Computed values

In₂Ti₅Hf₃ (space group C2, monoclinic); DFT (r2SCAN); enthalpy of formation: -0.09 eV/atom
Al₂GaInO₆ (space group R3̄, rhombohedral), -0.5% axial strain in the [0001] direction; HSE06+BSE; refractive index n at 589 nm with electron-hole interaction: 1.950
K2AgAuTe2 (space group P-6m2); LAK; DOS near E_F (about ±0.2 eV): 0.032 states/eV per atom
SrBaSi₈O₁₈ (space group P312, trigonal); DFT-PBEsol; static relative permittivity: 9.4